Compound  Symmetry  System  Functional  Result
Cd2Ge3TeS5  Cc  -  DFT-HSE06  theoretical least direct gap 2.28 eV
BaTeF6  Cm  -  DFT-r2SCAN  formation energy -2.99 eV per atom
HfZr2Ta2O11  C2  -  DFT-r2SCAN  shear modulus 41.6 GPa; Young's modulus 116 GPa
Sc4Ti3O12  R3m  -  DFT-r2SCAN  static dielectric constant 27.5
Ba2Zn5O7  Cmc2_1  -  DFT-r2SCAN  bulk modulus 96 GPa
ScIrSe3  Pnma  -  DFT-r2SCAN  density 7.82 g/cm³; energy above competing phases 181 meV/atom; cohesive energy 4.73 eV/atom
(10-11)-oriented NiPtPb2 surface  P-3m1  non-spin-polarized  DFT-r2SCAN  work function 4.20 eV
K2In2BiSb  P4/nmm  -  r2SCAN+rVV10, from the optical spectrum  plasma energy of the free electrons 4.06 eV
ZnSb2  P2_1/c  temperature: 600, bands: hse06, carriers: electrons, doping: 19  AMSET without the carriers' screening of phonons (r2SCAN's bands fitted to HSE06's, with spin-orbit coupling)  rate at which polar phonons scatter electrons in the pure crystal at 600 K 15.8 per ps; Seebeck coefficient with 10¹⁹ electrons per cm³ at 600 K by AMSET -321 μV/K
Y2Os3Ge5  C2/c  -  Meep, on r2SCAN  contrast of the mask's dense lines 94.6 %; mask's difference in best focus between two pitches 5.7 nm
Be2SeS  Pna2_1  -  a fit to the RPA's screening (on r2SCAN's bands)  inverse range of the screening 1.30 Å⁻¹
HfTa7Fe10Sb8  R3m  double counting: fixed, bands: r2scan, kelvin: 600  r2SCAN+DMFT at 600 K with a fixed double counting, paramagnetic, with an assumed rate for phonons  resistivity at 600 K by DMFT 1955 μΩ cm
Zr3SnO8  P-43m  -  DFT-r2SCAN  lattice thermal conductivity in its best direction at 300 K by the Boltzmann equation in r2SCAN 4.17 W/(m K)
LuZn2AuTe4  R3m  carriers: electrons  DFT-HSE06  electron mass in HSE06, in the lightest direction 0.38 mₑ; electron mass in HSE06, in the heaviest direction 4.28 mₑ; least vertical distance from the electrons' band to the next, near its edge, in HSE06 0.48 eV; least vertical distance from the electrons' band to the next, near its edge, in HSE06, up to 5 eV 0.48 eV; limited density-of-states mass of the electrons in HSE06 1.71 mₑ
VNi2Ga2  P-3m1  -  DFT-PBEsol  largest atomic moment 0.92 μB; magnetisation 0.21 T; size of the spin polarisation at Fermi level 65 %; lead of parallel spins over the best other order 7 meV per magnetic atom
InSnF6  R-3  -  G0W0@r2SCAN  narrowing of the bands at the Fermi level by G0W0 from r2SCAN 2 %; occupied bandwidth by G0W0 from r2SCAN 1.86 eV; quasiparticle weight Z at the Fermi level by G0W0 from r2SCAN 0.52
TiTaO4  I4_1md  -  r2SCAN+U  shear modulus 102 GPa; Young's modulus 266 GPa
Ca3Ga2Si3O12  Ia-3d  -  DFT-r2SCAN  formation energy -3.00 eV per atom
Lu3ZrN4  Pm-3m  -  DFT-r2SCAN  volume 12.8 Å³ per atom
SiCF8  P-43m  -  rev-vdW-DF2  density 1.97 g/cm³; energy above competing phases 11 meV/atom
CsRbAl6Ge2Sb4  C2/c  -  Boltzmann equation in r2SCAN  share of the lattice thermal conductivity that is tunnelling between modes at 300 K by the Boltzmann equation in r2SCAN 19.49 %; mean width of the phonons, as a share of their frequency, at 300 K by the Boltzmann equation in r2SCAN 1.37 %
SrPb4Te5  I4/m  -  DFT-r2SCAN  electronic permittivity by r2SCAN 16.58
Zr4CN3  P6_3/mmc  -  DFT-r2SCAN  volume 12.3 Å³ per atom
NdTiTaO6  P312  -  r2SCANh  electronic permittivity 4.33; lowest optical vibration at Γ 12 cm⁻¹; highest vibration at Γ, with the longitudinal shift 773 cm⁻¹
Cu3WO6  Pa-3  -  r2SCAN+U  magnetic moment 0.00 μB per atom
W4Re3CN2  P-6m2  -  r2SCAN, with independent particles  film's extinction coefficient k at 365 nm 2.41; film's refractive index n at 365 nm 3.97
MgCd3Se4  P-43m  -  r2SCAN's bands fitted to HSE06's (with spin-orbit coupling)  band gap of the bands used, in HSE06 with spin-orbit coupling 1.90 eV
VCoB3  Cmcm  -  DFT-r2SCAN  density 5.83 g/cm³; energy above competing phases 290 meV/atom; cohesive energy 5.88 eV/atom; states at Fermi level 0.47 per eV per atom
NaMgPd3Hg4  P6/mmm  -  DFT-r2SCAN  shear modulus 18 GPa; Young's modulus 50 GPa
Ni2CrMoO8  Amm2  -  DFT-r2SCAN  theoretical least direct gap 1.95 eV
(211)-oriented Ca2LaNdO4 surface  Imma  -  DFT-r2SCAN  surface energy 0.97 J/m²
InBr3  R-3m  temperature: 300  Boltzmann equation in PET-MAD, on a structure that the potential relaxed and DFT didn't  mean lattice thermal conductivity at 300 K by the Boltzmann equation in a learned potential 0.81 W/(m K); lattice thermal conductivity in its best direction at 300 K by the Boltzmann equation in a learned potential 1.34 W/(m K); lattice thermal conductivity in its worst direction at 300 K by the Boltzmann equation in a learned potential 0.55 W/(m K); ratio of the best direction's lattice thermal conductivity to the worst's at 300 K by the Boltzmann equation in a learned potential 2.46; mean lattice thermal conductivity with one isotope of each element at 300 K by the Boltzmann equation in a learned potential 0.81 W/(m K); mean width of the phonons, as a share of their frequency, at 300 K by the Boltzmann equation in a learned potential 3.84 %